Calculated properties

ScPtAu (space group #107), Ti-on-Sc substitution, 20% Ti doping
functional: HSE06
DOS within ~0.4 eV of EF: 0.374 states/eV per atom

Co2Pt2NiAl, film, in (010) orientation,, thickness: approx. 7 Å, indexing: ordered cell, substitution: Cu for outermost Al
functional: PBEsol
workfunction: 5.05 eV

SrAg2SnS3Se (space group P1), neutral Ag vacancy (site 2 of 2), 32-atom cell, from the pure elements
functional: r²SCAN+D3(BJ)-ATM
formation energy E_f: 0.31 eV

InGa2Al2As5 (space group #8)
functional: v2-sregTM
calculated energy band gap: 0.00 eV

FrNa2SbS4 (100) surface (space group #121), film 7.3 angstroms in thickness
functional: HISS
calculated lowest direct bandgap: 3.888 eV

VCu7Ru (space group Imm2)
functional: r²SCAN
mean atomic volume: 12.1 Å³ per atom

La2ScPt4Ga3 (space group #115), neutral C interstitial, calculated in a cell of 30 atoms
functional: PBEsol
DOS within ~0.4 eV of EF: 0.587 states/eV per atom

nickel trifluoride (11-20) surface (space group #148), film 4.8 angstroms in thickness
functional: HISS
remark: doubtful: the result may owe much to the strain of another method's geometry
calculated energy band gap: 3.82 eV